At the r2SCAN with HSE06 band edges level, Na on the Zr site in hafnium zirconate (HfZrO4) (P-1, No. 2) (ordered alloy, at the chemical-potential limit that minimizes the defect formation energy, μ_Na = -2.29 eV and μ_Zr = -9.04 eV referenced to the elements) (remark: an unsure finite-size correction; not checked against measurements) shows a formation energy with Fermi level at valence band top (charge -3) of 9.03 eV and a formation energy with Fermi level in mid gap of 0.96 eV.
According to LC-ωPBE-D3(BJ)/SMD//B3LYP-D4, the aqueous cleavage of the Al-N bond of [Al(OH)3-NH2]⁻ (a cluster model of AlN in an alkali) by acid hydrolysis with H3O⁺ (hydrolysis reaction, 3 additional explicit waters, etchant concentration 1 mol/L) (remark: this method missed its lab check; includes the metal's uptake of water; the metal may hold too few waters) has a Gibbs energy of the reactant complex relative to the separated reactants (25 °C) of -104.7 kJ/mol, a Gibbs energy of the transition state relative to the separated reactants (Al-N breaks, 25 °C) of -73.6 kJ/mol and a Gibbs energy of the product complex relative to the separated reactants (25 °C) of -119.4 kJ/mol.
According to ωB97X-D3(BJ), gaseous TiOCl (name: chlorooxotitanium) has a Hirshfeld charge on the Ti atom of 0.76 e, a Hirshfeld charge on the O atom of -0.45 e, a Hirshfeld charge on the Cl atom of -0.31 e, a Hirshfeld spin population on the Ti atom of 1.04, a Hirshfeld spin population on the O atom of -0.05 and a Hirshfeld spin population on the Cl atom of 0.01.
At the r2SCAN ΔSCF on HSE06 geometries level, an O atom (bonded to 1 Ge at 1.76 Å and 3 Hf at 2.21 to 2.60 Å; 0.9 Å into the amorphous HfO2 from the interface) in a stack of HfO2/Ge(001) interface (remark: atoms' shifts narrowly missed their lab check; one small model of the interface) shows a core-level O 1s binding-energy shift (relative to the mean line inside the amorphous HfO2) of 0.52 eV.
At the HSE06 on r2SCAN geometries level, a Zn atom (neighbours O at 2.02, 2.03, 2.10, 2.16 and 2.42 Å; H at 1.74 Å; nearest metal Zn at 2.98 Å; 1.74 Å from the defect) at interstitial H (charge 0; as H on metal; nearest metals Zn at 1.7 Å, In at 2.7 Å, In at 2.9 Å, Zn at 2.9 Å and In at 3.5 Å) in amorphous oxide with a metal composition of In:Ga:Zn = 5:1:3 (remark: a learned potential made the glass; the structure isn't a minimum in HSE06; the isotropic part lacks core polarization; this form is never the stable one in HSE06) shows an isotropic ⁶⁷Zn hyperfine coupling of 1.4 MHz, a principal ⁶⁷Zn hyperfine value (smallest in size) of -2.6 MHz, a principal ⁶⁷Zn hyperfine value (middle in size) of -14.0 MHz and a principal ⁶⁷Zn hyperfine value (largest in size) of 20.9 MHz.
At the PBEsol ΔSCF on r2SCAN+rVV10 geometries level, an O atom (bonded to H and C, and to Al of the surface) of intact adsorbed EtOH on clean (110)-oriented NiAl surface (at a coverage of 1.08/nm²) (remark: its lab check passed, but had no case like this) shows a core-level O 1s binding energy (from the Fermi level, calibrated to one measured line) of 533.89 eV.
At the LAK on r2SCAN geometries level, an O atom (bonded to 3 Ga; 2.81 Å from the defect) at interstitial H (charge -1; as H on metal; nearest metals Ga at 1.5 Å, Ga at 2.5 Å, In at 2.5 Å, Ga at 3.0 Å and Ga at 3.2 Å) in amorphous ternary oxide containing indium and gallium in a mole ratio of 1 to 5 (remark: such values missed their lab check; a learned potential made the glass; usually not the lowest form at this charge; includes a lasting rearrangement of the glass) shows a quadrupole coupling C_Q of ¹⁷O of 5.78 MHz.
At the DFT-r2SCAN level, a Ga atom (bonded to 4 O at 1.83 to 1.88 Å) in InGaZnO4 (amorphous, low density, 4.75 g/cm³) (quenched structure 1, no defects) (remark: such values missed their lab check; a learned potential made the glass) shows a quadrupole coupling C_Q of ⁷¹Ga of -13.3 MHz and a field-gradient asymmetry η of 0.32.
According to scalar-relativistic CCSD(T), an isolated neutral Ne–Y atom pair (classical trajectories on the repulsive branch of the lowest potential curve found, at the stated c.m. energy) (remark: not checked against measurements; less sure, as one determinant describes the pair poorly) has a momentum-transfer cross section (at 100 eV) of 3.13 Å², a momentum-transfer cross section (at 300 eV) of 1.78 Å², a momentum-transfer cross section (at 1000 eV) of 0.892 Å² and a momentum-transfer cross section (at 3000 eV) of 0.403 Å².
According to LC-ωPBE-D3(BJ)/SMD//B3LYP-D4, the aqueous cleavage of the Si-Si bond of SiH2(OH)-SiF3 (a cluster model of silicon) by OH⁻ (3 further explicit waters, etchant at 1 mol/L, associative path) (remark: this method missed its lab check) has a Gibbs energy of the product complex relative to the separated reactants (25 °C) of -98.7 kJ/mol.
According to r2SCAN+rVV10, the Ta/o-HfO2/Ta stack in short circuit ((001)-oriented Pca2_1 film, (110)-oriented metal) (single-domain ferroelectric 8 cation planes thick, misfit taken up by straining bcc Ta, abrupt interfaces, taking P = 0 for cubic fluorite) (remark: not checked against measurements) has an out-of-plane zero-field polarization of the structure in the film's middle (counted from cubic fluorite) of 60.0 μC/cm², an electric displacement field in the film's middle of 61.2 μC/cm², an out-of-plane strain in the film's middle (relative to the bulk at the same in-plane lattice) of -0.3 % and a mean out-of-plane polar cation-anion offset in the bulk of 0.29 Å.
At the PBEsol on r2SCAN+rVV10 geometries level, the W/o-Hf0.5Zr0.5O2/W stack in short circuit ((001)-oriented Pca2_1 film, (110)-oriented metal) (8 cation planes thick, ordered alloy, bcc W strained to fit the film, abrupt single-domain model, polarization counted from cubic fluorite, with 1/2 O added for each outermost cation at its top interface, at the top electrode) (remark: the same calculation in r2SCAN+rVV10 missed its lab check; includes any change in the interface's bonding) shows a change in the electron barrier on polarization switching (pointing away from the electrode minus toward it) of 0.25 eV.